DFT results

Crystal, Symmetry, Theory, Result
Rb2ZrSe3, Cmcm, r2SCAN+rVV10, energy above the hull (EAH) 0.0 meV/atom; atomization energy per atom 4.21 eV atom⁻¹; volumetric mass density 4.07 g cm⁻³
Tl₃TeO₃F₃, No. 160, HSE06, calculated energy band gap 3.97 eV
Fe2Ni2Cu, C2/m, r2SCAN, mean atomic volume 11.3 Å³/atom
MgAu₂F₁₂, No. 15, r2SCAN, mean atomic volume 13.0 Å³/atom
Zr₆RhPd, No. 148, r2SCAN, zz component of the Zr electric-field-gradient tensor in its principal axis system 13.0 ×10²¹ V/m²; asymmetry parameter η of the Zr EFG tensor 0.23; magnitude of the Zr quadrupole coupling constant 55.2 MHz; max. NQR freq. (Zr) 16.4 MHz; zz component of the Rh electric-field-gradient tensor in its principal axis system 3.65 ×10²¹ V/m²; asymmetry parameter η of the Rh EFG tensor 0.02
La2Ir5Si4, Fmmm, r2SCAN, "unscreened Drude plasma frequency ħω_p 4.13 eV; minimum principal-axis bare plasma energy ħω_p,min 2.54 eV; lowest plasmon energy 16.55 eV; solar absorptance αs (opaque) 47 %; luminous transmittance T_lum for a 10 nm thin film 33 %; hyperbolic spectral bandwidth Δ(ħω) 0.44 eV"
Pd₃PtAg₃, No. 148, r2SCAN, "real permittivity ε′ at 633 nm -8.9; optical dielectric constant (imaginary part, 633 nm) 20"
RbLi₆IrO₆, No. 166, r2SCAN, valence-band hole effective mass within the ab plane 14 mₑ; hole effective mass along c 7.9 mₑ
Mo₃Mn, No. 223, r2SCAN, C11 455 GPa; C12 108 GPa; C44 80.9 GPa
BaAu2ZnSn, I-4m2, r2SCAN, free-carrier plasma frequency 4.48 eV; RMS Fermi velocity 7.04 ×10⁵ m/s; product of resistivity and mean free path 18.6 ×10⁻¹⁶ Ω m²; minimum plasma energy ħω_p 3.67 eV; largest principal value of ωp 4.83 eV; best-axis ρλ 15.4 ×10⁻¹⁶ Ω m²
MnPtSbO₆, No. 7, HSE06, "calculated smallest direct band-gap energy Eg,dir 1.96 eV"
NdMnAsO, No. 129, r2SCAN, largest sphere-integrated spin magnetic moment (4f moments omitted) 3.87 Bohr magnetons